PBE0-D3(BJ) gives the gas-phase reaction AlF3(SMe2) → AlF3 + Me2S (remark: this method missed its lab check) a bond dissociation enthalpy at 298 K of 129.6 kJ/mol and a reaction entropy at 298 K and 1 bar of 146 J/(mol K).